First-principles data

r2SCAN-L run on cubic ordered Be₃Cd₀.₅Hg₀.₅Se₄ in F4̄3m (remark: doubtful: it includes the strain energy of another functional's geometry) finished: formation enthalpy = -0.68 eV per atom